DFT results

formula; space group; case; method; remark; result; experimental value
LiMgPtBi; F-43m; -; TM; -; "D(E) averaged from about 0.2 eV below to about 0.2 eV above E_F 0.212 states/eV per atom; average v_F 6.251 10⁵ m/s"; -
Mg2ScAg; P4mm; on the lattice of Mg2ScCu; r²SCAN+SOC; -; "D(E) averaged from about 0.2 eV below to about 0.2 eV above E_F 0.513 states/eV per atom; average v_F 6.142 10⁵ m/s"; -
orthorhombic titanium aluminide (TiAl); Pmma, No. 51; -; r2SCAN meta-GGA; -; "D(E) averaged from about 0.2 eV below to about 0.2 eV above E_F 0.915 states/eV per atom; average v_F 2.359 10⁵ m/s; Voigt–Reuss–Hill shear modulus 70.89 GPa; aggregate Young's modulus Y (VRH) 178.1 GPa; isotropic Poisson ratio (VRH) 0.256; isotropic aggregate V_P 7.464 km/s"; "TiAl (P4/mmm): shear modulus 58.5 GPa (single crystal, relaxed, resolved on {111}<11-2> slip system, from measured elastic constants); TiAl (γ, P4/mmm): Young's modulus 185 GPa (298 K), Poisson's ratio 0.238"
cubic Cu1 In4; Pm-3m, No. 221; -; DFT-LDA; doubtful; D(E) averaged from about 0.2 eV below to about 0.2 eV above E_F 0.376 states/eV per atom; -
hexagonal Mo1 Si1 Ti1; P-62m, No. 189; -; HSE06 hybrid DFT; doubtful: the average over energy may be far from the value at the Fermi level itself, and can even change the other way; D(E) averaged from about 0.2 eV below to about 0.2 eV above E_F 0.541 states/eV per atom; -
rhombohedral In3 Te4; R-3m, No. 166; biaxially strained by -0.5% in the (0001) plane; HSE06+D3(BJ); -; "D(E) averaged from about 0.2 eV below to about 0.2 eV above E_F 0.175 states/eV per atom; strain-induced change in total energy 0.449 meV/atom; mean biaxial stress (tension positive) -0.492 GPa"; -
tetragonal In2 S1 Sb1; P4/mmm, No. 123; -; HSE06 hybrid DFT; -; "D(E) averaged from about 0.2 eV below to about 0.2 eV above E_F 0.265 states/eV per atom; Voigt–Reuss–Hill shear modulus 32.38 GPa; aggregate Young's modulus Y (VRH) 82.62 GPa; C11 109.9 GPa; C12 58.53 GPa; C13 25.53 GPa"; -
cubic Pt1 Ru3; Pm-3m, No. 221; -; r²SCAN+SOC; -; D(E) averaged from about 0.2 eV below to about 0.2 eV above E_F 0.987 states/eV per atom; -